- amorphous InGaZnO_x (In/Ga/Zn molar ratio 3/1/2), O atom (neighbours Zn at 2.01 Å (which has 4 O), In at 2.14 Å (5 O), In at 2.21 Å (6 O), In at 2.23 Å (5 O)), defect-free, quenched sample 4: r2SCAN ΔSCF (remark: not checked against measurements; a learned potential made the glass) core-level O 1s binding-energy shift (relative to its element's mean in the defect-free film) 0.27 eV
- bare C54-TiSi2(001), C atom (bonded to 3 H and C) of intact adsorbed EtSH, coverage 0.64 per nm²: r2SCAN+rVV10 (remark: the thin slab distorts; the surface is metastable, as it has a lower form) bond length C-H 1.09 Å, bond length C-C 1.52 Å, height above the adsorbate-free surface's top heavy atom 4.8 Å
- single Ni adatom on free-standing pristine monolayer 1H-MoS2 under 2% biaxial tensile strain: HSE06+rVV10 on r2SCAN+rVV10 geometries (remark: not checked against measurements) barrier to pass through the sheet from where it lands 2.59 eV
- anatase (TiO2), Cl at an interstitial site (Cl(i)), in the lowest form on its migration path: PBEsol (remark: a rival form or path lies close; not checked against measurements) relaxation volume (charge +1, Fermi level at the valence band top) 12.3 Å³, relaxation volume (charge +1, Fermi level at the conduction band bottom) 11.1 Å³